compound	case	functional	remark	relative energy of substitutional C, referenced to the most stable C state there [eV]	relative energy of interstitial C, referenced to the most stable C state there [eV]
C diffusion along the coincidence interface of Ru(0001) with Ti-terminated TiN(111)	matched at 16:13 surface cells, rotated by 13.9°, TiN strained by 0.3% and 0.3%	DFT-PBEsol	the same calculation in r2SCAN missed its lab check; an idealized interface	1.86	0.00